- aqueous conversion of [Sn(C3H3O4)(H2O)3]⁺ (distorted seesaw, singlet, ligand bound by 1 carboxyl O, protonated at carboxyl O) to [Sn(C3H3O4)(H2O)4]⁺ (square pyramidal, singlet, ligand bound by 1 carboxyl O, protonated at carboxyl O), balanced by liquid water; ligand, in any protonation state: malonate: r²SCAN-D4/SMD//B3LYP-D4 with no outer waters (remark: not checked against measurements) standard Gibbs energy change at 25 °C 3.7 kJ/mol
- Mo<sub>3</sub>Si (space group #223), Na in solid solution, rich limits set by the pure elements or spontaneous vacancies, ignoring other compounds: PBEsol on r²SCAN geometries (remark: the same calculation in r2SCAN missed its lab check) equilibrium activation energy of diffusion by Mo vacancies, from its most stable site (Mo-rich) 4.84 eV, equilibrium activation energy of diffusion by Mo vacancies, from its most stable site (Si-rich) 4.33 eV
- atomic Al adsorbed on Al-terminated Al3Ta(110) precovered with 17.2 Al per nm², 1.4 nm² cell: rev-vdW-DF2 net Bader charge on the adsorbate 0.06 e, work function change on adsorption 0.00 eV, highest harmonic wavenumber of the adsorbate 182 cm-1
- polar orthorhombic (Pca21) Hf0.5Zr0.5O2 with Y on 6.25% of the cation sites and W on 3.12% of the cation sites, stress-free, one quasi-random Zr15Hf14Y2WO64 cell: PBEsol mean static permittivity (at fixed strain) 25.1, static permittivity along the long axis a (at fixed strain) 21.9, static permittivity along b (at fixed strain) 27.9, static permittivity along the polar axis c (at fixed strain) 25.5
- gaseous Rh(acac), name: (acetylacetonato)rhodium: G0W0@ωB97X-D3(BJ)//ωB97X-D3(BJ) (remark: not checked against measurements; a ground state's spin is unsure; spin-contaminated) binding energy of occupied level 13 (counted from the highest, with levels of like energy grouped) 15.0 eV, binding energy of occupied level 14 (counted from the highest, with levels of like energy grouped) 16.0 eV, binding energy of occupied level 15 (counted from the highest, with levels of like energy grouped) 16.4 eV, binding energy of occupied level 16 (counted from the highest, with levels of like energy grouped) 17.5 eV, binding energy of occupied level 17 (counted from the highest, with levels of like energy grouped) 19.2 eV, binding energy of occupied level 18 (counted from the highest, with levels of like energy grouped) 22.5 eV
- O<sub>2</sub>Ru (space group #136), rutile-type structure, in shear on (001) along [010], other stresses relaxed: r2SCAN strain energy (at 21% shear strain) 180.6 meV/atom, strain energy (at 24.5% shear strain) 244.9 meV/atom, strain energy (at 28% shear strain) 316.8 meV/atom, strain energy (at 31.5% shear strain) 397.5 meV/atom, strain energy (at 33.7% shear strain) 451.0 meV/atom, strain energy (at 35% shear strain) 487.6 meV/atom
- ligand-transfer intermediate in the gas-phase reaction TaHF<sub>4</sub> + BH<sub>3</sub> → TaH<sub>2</sub>F<sub>3</sub> + BH<sub>2</sub>F, singlet, with both the old and the new bonds: ωB97X-D3(BJ) entropy at 298 K and 1 bar relative to the separated reactants -149.0 J/(mol K), Ta-B distance (additional bond between the two reactants) 2.59 Å, Ta-B Mayer bond order (additional bond between the two reactants) 0.20, total Hirshfeld charge on the first reactant's atoms 0.11 e
- wurtzite GaN (space group P63mc), B on Ga's site next to Li on Ga's site, net spin 1 μB at charge -1 and 0 μB at charge -2: r2SCAN (remark: from an extrapolated curve; such barriers missed their lab check, and real ones can be far lower) Marcus capture barrier (electron capture at charge -1) 0.36 eV, classical capture barrier from the configuration-coordinate curves (hole capture at charge -2) 0.17 eV, Marcus capture barrier (hole capture at charge -2) 0.04 eV
- Ga<sub>2</sub>O<sub>3</sub> with an amorphous structure, O atom (bonded to 3 Ga; 2.68 Å from the defect) (the lower in coupling of 2 such) at an O vacancy with one H 2.5 Å away (charge -1; as H on metal; the missing O was bonded to 3 Ga; the metals nearest to the vacant site are Ga at 1.1 Å, Ga at 1.6 Å, Ga at 2.5 Å, Ga at 3.1 Å and Ga at 3.4 Å): HSE06 on r²SCAN geometries (remark: such values missed their lab check; a learned potential made the glass; metals trap two of the electrons) quadrupole coupling C_Q of ¹⁷O -6.29 MHz
- cyclo[CCCH<sub>2</sub>CH<sub>2</sub>CCHCH<sub>2</sub>CH<sub>2</sub>]* → cyclo[CCCH<sub>2</sub>CH<sub>2</sub>CCCH<sub>2</sub>CH<sub>2</sub>]* + H* on Ir(100): r²SCAN+rVV10//rev-vdW-DF2 (remark: not checked against measurements) reaction energy (each species adsorbed separately) -0.53 eV
- substitutional N on an O site near the amorphous HfO<sub>2</sub>/amorphous InGaZn<sub>4</sub>O<sub>7</sub> interface, 0.5 Å into the amorphous InGaZn4O7 from interface 1: r2SCAN (remark: one site in one model; the glass itself may hold the carrier; the defect moves or rebonds away from this site; the same calculation in HSE06 missed its lab check) transition level above valence band of amorphous InGaZn4O7 (+3/-1) 0.96 eV
- 2H-Se<sub>2</sub>W (space group #194), Se vacancy defect neighboring a Ta atom occupying a W lattice site, 2H polytype, at the measured lattice, charge -1, atom: W with 5 Se at 2.50 to 2.54 Å and 1 Ta at 3.09 Å, 2.5 Å from the defect: r²SCAN ΔSCF (remark: such values missed their lab check, which had only other elements) core-level W 4f binding-energy shift (relative to the perfect crystal) -0.52 eV, initial-state part of the W 4f shift (relative to the perfect crystal) -0.48 eV, final-state (screening) part of the W 4f shift (relative to the perfect crystal) -0.04 eV